Calculated properties

Q: What does r2SCAN meta-GGA give for Bi2NaO11Sb3 in Pn-3?
A: The static relative permittivity εs entering the polaron model is 18.4.